clean β-Si3N4(0001) surface, Zr atom (bonded to 3 N and C, and to 3 N of the surface) of intact adsorbed ZrCp(NMe2)3, adsorbed at a surface density of 0.67 × 10¹⁴ per cm²
functional: r2SCAN ΔSCF on r2SCAN+rVV10 geometries
remark: not checked against measurements; the surface is metastable, as it has a lower form; partly dissociated, with a bond stretched by over 18%; less sure for a transition metal in a compound
initial-state part of the Zr 3d5/2 shift (relative to Zr bonded to 3 N and 5 C in gaseous ZrCp(NMe2)3): 3.05 eV